NbSi2 in P6_222, #180, V_Si^×, referenced to elemental Si
functional: r2SCAN+rVV10 on rescaled r2SCAN geometries
remark: not checked against measurements
formation enthalpy: 2.56 eV

HfB2 in P6/mmm, #191, V_Hf^×, referenced to elemental Hf
functional: r2SCAN+rVV10 on rescaled r2SCAN geometries
remark: not checked against measurements
formation enthalpy: 4.87 eV

NbB2 in P6/mmm, neutral Nb vacancy, removed Nb referred to the pure element
functional: PBEsol on rescaled r2SCAN geometries
remark: not checked against measurements; the real crystal is probably full of vacancies, unlike this ideal one
formation enthalpy: 1.86 eV